Simulation summary

Within r²SCAN+rVV10, Hf3CaS6 (R-3) is found to have a transport spin polarization (negative if minority spins dominate) of 0.00 %, a root-mean-square Fermi speed ⟨v_F²⟩^(1/2) of 5.44 10⁵ m/s, a lowest intraband plasma frequency over all polarization directions of 0.45 eV, a resistivity–MFP product of 23.1 10⁻¹⁶ Ω m², a resistivity × electron MFP, best axis of 15.5 10⁻¹⁶ Ω m² and a plasma frequency ω_p along a of 4.17 eV. V2O5 (C2/m) was studied in r²SCAN+rVV10, where its BTE-calculated LTC along the a axis at 300 K using r2SCAN equals 6.65 W/m·K, its κ_lat,b (300 K, BTE, r2SCAN) equals 11.76 W/m·K, its κ_ph ∥ c (300 K, BTE, r2SCAN) equals 3.97 W/m·K, its phonon mean free path at 50% cumulative lattice thermal conductivity at 300 K (BTE, r2SCAN) equals 23.7 nm, its direction-averaged phonon thermal conductivity of the isotopically pure crystal at 300 K from the Boltzmann transport equation with r2SCAN equals 7.47 W/m·K and its Γ_4ph/Γ_total of heat-carrying phonons at 300 K (r2SCAN, BTE) equals 12.0 %. In the lab, V2O5 (Pmmn) shows a thermal conductivity of 4.4 W/(m K) (298 K). Within vdW-DF3-opt2, CaNd2Te8Se2 (P-4m2) (remark: 4f moments left out) is found to have a net spin moment of 0.0 μB/atom. GaCrB2O6 (R-3) (temperature: 300) was studied in HSE06 hybrid DFT (remark: without scattering by spins), where its lattice thermal conductivity (LTC) along the highest-LTC direction, HSE06-BTE, 300 K equals 23.16 W/m·K, its direction-averaged LTC in the isotopically pure limit at 300 K (phonon BTE at the HSE06 level) equals 22.82 W/m·K, its κ_lat (a axis, 300 K, HSE06 BTE) equals 23.16 W/m·K, its lattice thermal conductivity along the b axis at 300 K from the Boltzmann transport equation with HSE06 equals 23.16 W/m·K and its lattice thermal conductivity along the c axis at 300 K (BTE, HSE06) equals 20.83 W/m·K.